r2SCAN+rVV10//rev-vdW-DF2 predicts that NH₃* + I* → NH₂* + HI* on Mo(110) (6.2 I/nm² precoverage) (1.12 nm² cell) (remark: the same calculation in rev-vdW-DF2 missed its lab check on clean surfaces' barriers; the barrier may be too high, as the path starts above the reactants' lowest state) has a barrier height from the separately adsorbed reactants of 2.01 eV and an activation energy of the reverse reaction from the separately adsorbed products of 0.31 eV.
rev-vdW-DF2 predicts that the reaction Ir(CH2CHCHCH2)(Cp)* + O* → Ir(cyclo[CCHCHCHCH])(CH2CHCHCH2)* + OH* on Ir(211) precovered with 7.7 O per nm² (1.82 nm² cell) (remark: this method missed its lab check on clean surfaces' barriers) has a barrier height from the separately adsorbed reactants of 0.86 eV.
RPBE//rev-vdW-DF2 predicts that the conversion of adsorbed CCCHO and adsorbed oxygen into adsorbed CCCO and adsorbed OH on Rh(100) has a barrier height from the separately adsorbed reactants of 0.98 eV.
optB88-vdW//rev-vdW-DF2 gives the reaction Cu(hfac)2* + H* → Cu(hfac)* + Hhfac* on Al-terminated θ-CuAl2(001) precovered with 10.9 H per nm² (1.83 nm² cell, Hhfac: hexafluoroacetylacetone (enol), hfac: hexafluoroacetylacetonate) (remark: the same calculation in rev-vdW-DF2 missed its lab check on clean surfaces' barriers; the surface itself rearranges; the layer rearranges into a higher form than its reference, and a lower one may exist; it may split as it lands; only an estimate, as no saddle converged) a barrier height from the separately adsorbed reactants of 1.11 eV.